compound & space group & case & functional & frequency below which heat is carried in 100 nm grains (50%) [cm-1] & frequency below which heat is carried in 100 nm grains (90%) [cm-1] \\
\hline
Na$_3$Sr$_2$TaO$_6$ & C2/m & at T = 300 K & DFT-r2SCAN & 63 & 181 \\
SnV$_3$O$_8$ & P1 & at T = 600 K & r2SCAN+U & 100 & 313 \\
BaSrTeSe & R3m & at 600 K & r2SCAN+rVV10 & 55 & 97 \\
AgIn$_5$Te$_8$ & P$\bar{4}$2m & at T = 300 K & r2SCAN+rVV10 & 30 & 54 \\
CaVP$_2$O$_7$ & P$\bar{1}$ & at T = 600 K & r2SCAN+U & 92 & 384 \\
Ba3Fe2TeO9 & P63mc & at 300 K & r2SCAN+U & 62 & 213 \\
CoMn$_2$O$_6$ & C2/m & at T = 300 K & r2SCAN+U+rVV10 & 180 & 330 \\
Ca$_2$RhSbO$_6$ & P2$_1$/c & at T = 600 K & DFT-r2SCAN & 86 & 344 \\
Ba$_2$CaIn$_2$P$_4$ & C2/m & at T = 600 K & r2SCAN+rVV10 & 49 & 147 \\
MnP$_2$O$_7$ & P$\bar{1}$ & at T = 600 K & r2SCAN+U & 109 & 360 \\
MgZnS2 & Pna21 & at 600 K & DFT-r2SCAN & 62 & 149 \\
Y3CuSiS7 & P63 & at 600 K & DFT-r2SCAN & 51 & 129 \\
Na$_3$Ca$_2$BiO$_6$ & Fddd & at T = 300 K & DFT-r2SCAN & 70 & 222 \\
PdP$_2$ & C2/c & at T = 600 K & DFT-r2SCAN & 99 & 194 \\
KGa$_3$ & I$\bar{4}$m2 & at T = 300 K & DFT-r2SCAN & 42 & 96 \\
RbKCd$_2$P$_2$ & P$\bar{3}$m1 & at T = 300 K & r2SCAN+rVV10 & 64 & 145 \\